crystal	symmetry	functional	formation energy [eV per atom]
rhombohedral CeFe₆Pd₉	R3̄m	DFT-r2SCAN	-0.2